Compound  Space group  Theory  Calculated direct band gap [eV]
BrFeN3O3  P6_3mc, no. 186  DD-r²SCANH  4.077
CaO3Pt  P6_3mc, no. 186  GW (G0W0 from r²SCAN)  4.111